Simulation summary

## o-hafnium oxide (space group Pca21), missing oxygen atom, charge +1, spin 1/2, on the O site with 3 Hf at a mean 2.10 Å, about C1 symmetry, nucleus: Hf with 7 O at 2.04 to 2.26 Å, 6.47 Å from the atom with the most spin
HSE06 results
remark: the electron may be partly the host's own
spin-up minus spin-down electron count in the atom's Voronoi cell: 0.004 electrons
atomic d spin population ρd (PAW sphere): 0.003 electrons

## a-Al2O3 on a-SiO2, Si atom (bonded to 3 O at 1.64 to 1.72 Å and 1 Al at 2.40 Å; 3.1 Å from the defect's centre; 0.4 Å into the amorphous Al2O3 from the interface) at an O vacancy with added F (charge -1; 1.1 Å into the amorphous Al2O3 from the interface) in a stack
HSE06 results
remark: one small model of the interface; atoms move off their sites
ground-state intrinsic atomic orbital (IAO) charge on the silicon atom: 1.18 e

## formation of CH3CCH3* and an adsorbed oxygen atom from CH3C(CH3)O* on silicon-terminated C49-type TiSi2(021) (Miller indices for a < c < b)
optB88-vdW//rev-vdW-DF2 results
remark: the same calculation in rev-vdW-DF2 missed its lab check; the surface itself rearranges
activation energy (Ea) relative to the adsorbed reactant state: 0.51 eV

## adsorbed MoO2Br2 on Mo(110) with preadsorbed Zn at 14.3 atoms/nm², slab cell with a surface area of 1.12 nm²
r2SCAN+rVV10//rev-vdW-DF2 results
remark: the same calculation in rev-vdW-DF2 missed its lab check on clean surfaces
adsorption energy ΔE_ads (exothermic negative): -1.82 eV

## a-SiO2 slab with 4.1 surface OH per nm², reaction [C6H5N]H* + MoO2Cl2 → [C6H5N]MoO2Cl* + HCl at a full inhibitor layer of aniline (bound by aniline + OH* → C6H6N* + H2O; 3.4 per nm²), in-plane cell area 1.45 nm²
optB88-vdW//r2SCAN+rVV10 results
remark: not checked against measurements; one patch of a glass that a learned potential made; the slab has a lower form
ETS − E(separated reactants): 0.99 eV
activation barrier from the adsorbed state: 1.69 eV
energy of the adsorbed products relative to the separated reactants: 0.60 eV
overall energy change of reaction from isolated reactants to isolated products: 0.55 eV

## the gas-phase reaction HfMe2 → HfMe + Me
a collision-limit estimate on ωB97M-V//PBE0-D3(BJ) results
remark: not checked against measurements; spin-orbit coupling is treated only roughly
log10 of an upper bound on the high-pressure rate constant in s⁻¹ at 200 °C: -15.9
log10 of an upper bound on the high-pressure rate constant in s⁻¹ at 300 °C: -10.2
log10 of an upper bound on the high-pressure rate constant in s⁻¹ at 400 °C: -6.2

## CH3C(C)C(CH2)(CH3)O* dissociation to CH3C(C)C(CH)(CH3)O* + H* at the (0001) surface of ruthenium
harmonic transition-state theory on rev-vdW-DF2 results
remark: this method missed its lab check on barriers
base-10 logarithm of the forward reaction rate constant in s⁻¹ at 200 °C: 8.1
base-10 logarithm of the forward reaction rate constant in s⁻¹ at 300 °C: 9.0
base-10 logarithm of the forward reaction rate constant in s⁻¹ at 400 °C: 9.6
log10 of the reverse rate constant in s⁻¹ at 300 °C, per site at unit coverages: 6.9

## the gas-phase ion-pair formation e⁻ + BCl2(OH2) → BCl(OH2)⁺ + Cl⁻ + e⁻
r2SCAN-D4//ωB97X-D3(BJ) results
remark: not checked against measurements
thermodynamic threshold (T = 0 K): 7.49 eV

## ordered Hf0.5Zr0.5O2 (space group Cmmm), sodium at an interstitial site
r2SCAN with HSE06 band edges + a polaron self-interaction correction results
remark: the carriers may be the host's own; a lower state may be missing; the host's gap may be too narrow; the carriers probably lie mostly on the host's atoms
trap level Et − Ev (+/0): 4.73 eV
trap depth Ec − Et (+/0): 0.56 eV

## Si3Ge (P-4m2) with Sn on 12.5% of the Ge sites (1.5×10²¹ cm⁻³), ordered alloy, periodic array of neutral dopants, at the undoped r2SCAN lattice, no spin-orbit coupling
LAK on r2SCAN geometries results
remark: not checked against measurements
free carriers per dopant in the host bands: 0.00

## amorphous mixed oxide of indium, gallium and zinc in the atomic proportions 4:2:3, Zn atom (bonded to 4 O; 3.60 Å from the defect) at interstitial H (charge -1; as a hydroxyl; nearest metals Ga at 2.4 Å, Zn at 2.5 Å, Ga at 2.8 Å, Ga at 2.9 Å and In at 3.0 Å)
r2SCAN results
remark: such values missed their lab check; a learned potential made the glass; it may ionize in a larger cell; metals trap two of the electrons, and in HSE06 such forms are almost never as stable as charge +1; includes a lasting rearrangement of the glass
⁶⁷Zn quadrupole coupling C_Q (eQV_zz/h): -13.5 MHz
asymmetry parameter η of the electric field gradient tensor: 0.61

## tungsten (space group Im-3m), vacancy-assisted sodium migration, replacing tungsten, with a tungsten-site vacancy as its partner
optB86b-vdW on r2SCAN geometries results
remark: not checked against measurements
migration energy for three-dimensional diffusion: 1.71 eV
peak energy of the highest impurity–vacancy exchange step, measured from the most strongly bound impurity–vacancy pair: 0.41 eV
binding energy of the solute–vacancy pair (positive values mean binding): 0.24 eV